Computed values

Within BLYP, the Au_Ni defect (site 2 of 3) in Al6 Co1 Cu2 Ni3 [P4mm] (16.7% Au) is found to have an average DOS within approximately ±0.4 eV of the Fermi level of 0.339 states/eV per atom, a spin polarization ratio near the Fermi energy of 2.81 %, a total spin moment ms of the cell of 0.663 μB and a highest spin moment of any atom of 0.356 μB. Within GGA-PBEsol, Au5 Hf1 Zn4 [P4/mmm] is found to have an average DOS within approximately ±0.4 eV of the Fermi level of 0.384 states/eV per atom.